First-principles data

formula; symmetry; functional; result
Cl7CrIn4; C2/m, no. 12; r2SCAN+U+rVV10; EF-referenced center of mass of the occupied Cl 3p partial DOS -4.10 eV
CoLa2Ni3P4; P-4m2, no. 115; r2SCAN meta-GGA; "EF-referenced center of mass of the occupied Ni 3d partial DOS -2.48 eV; per-atom electron population of the occupied P(3p) states 3.7; EF-referenced center of mass of the occupied P 3p partial DOS -4.30 eV"
BiGeLa4Se2; P2/m, no. 10; r2SCAN+rVV10; EF-referenced center of mass of the occupied Se 4p partial DOS -4.06 eV
La8S3SiTe4; R-3m, no. 166; r2SCAN+rVV10; "EF-referenced center of mass of the occupied Te 5s partial DOS -11.87 eV; per-atom electron population of the occupied Te(5p) states 4.4; EF-referenced center of mass of the occupied Te 5p partial DOS -3.56 eV; per-atom electron population of the occupied S(3p) states 4.5; EF-referenced center of mass of the occupied S 3p partial DOS -4.63 eV"
Y2InC; P63/mmc; r2SCAN meta-GGA; EF-referenced center of mass of the occupied C 2p partial DOS -1.57 eV
Bi3SbY4; P2/c, no. 13; r2SCAN+rVV10; "EF-referenced center of mass of the occupied Sb 5s partial DOS -9.31 eV; per-atom electron population of the occupied Sb(5p) states 3.9; EF-referenced center of mass of the occupied Sb 5p partial DOS -2.45 eV"
CGd5Ge3; P63/mcm, no. 193; r2SCAN meta-GGA; "EF-referenced center of mass of the occupied Ge 4p partial DOS -1.60 eV; per-atom electron population of the occupied C(2p) states 3.2; EF-referenced center of mass of the occupied C 2p partial DOS -1.56 eV"
InSb3; P4/nmm, no. 129; r2SCAN+rVV10; EF-referenced center of mass of the occupied Sb 5p partial DOS -2.93 eV
La6SnBi2Te3; C2/m; r2SCAN+rVV10; "EF-referenced center of mass of the occupied Sn 5p partial DOS -1.35 eV; per-atom electron population of the occupied Bi(6s) states 1.6; EF-referenced center of mass of the occupied Bi 6s partial DOS -10.81 eV; per-atom electron population of the occupied Bi(6p) states 3.7; EF-referenced center of mass of the occupied Bi 6p partial DOS -2.27 eV; per-atom electron population of the occupied Te(5s) states 1.6"
Ag2MgS4Te; Imma, no. 74; r2SCAN meta-GGA; EF-referenced center of mass of the occupied S 3p partial DOS -3.29 eV
Y6P2SeS3; C2/m; r2SCAN meta-GGA; EF-referenced center of mass of the occupied S 3p partial DOS -5.38 eV
BrHgIn; P4/nmm, no. 129; r2SCAN+rVV10; EF-referenced center of mass of the occupied Br 4p partial DOS -3.97 eV
Bi2CaSn2; R-3m, no. 166; r2SCAN+rVV10; EF-referenced center of mass of the occupied Bi 6p partial DOS -2.80 eV
Ag2SSnTe3Zn; Cm, no. 8; r2SCAN+rVV10; EF-referenced center of mass of the occupied S 3p partial DOS -3.91 eV
ZrTi3C2S2; P3m1; r2SCAN meta-GGA; EF-referenced center of mass of the occupied S 3p partial DOS -5.10 eV
Al4Ba7Sb9; Pmmn, no. 59; r2SCAN+rVV10; EF-referenced center of mass of the occupied Sb 5p partial DOS -2.02 eV